Calculated properties

Q: What does r2SCAN give for Ru$_{5}$Ta$_{2}$MgB$_{2}$ (P4/mbm, no. 127)?
A: The per-atom electron population of the occupied Ta(5d) states is 3.7, the Ta 5d-band center vs. E$_{F}$ (occupied states) is -2.84 eV, the per-atom electron population of the occupied Ru(4d) states is 7.4, the Ru 4d-band center vs. E$_{F}$ (occupied states) is -2.71 eV, the per-atom electron population of the occupied B(2p) states is 2.5 and the B 2p-band center vs. E$_{F}$ (occupied states) is -4.41 eV.

Q: What does r2SCAN+U give for Nb3VO8 (Cm)?
A: The C$_{44}$ is 38.0 GPa, the C$_{55}$ is 38.8 GPa, the C$_{66}$ is 38.4 GPa, the C$_{15}$ is 2.1 GPa, the C$_{25}$ is 0.4 GPa and the C$_{35}$ is 6.8 GPa.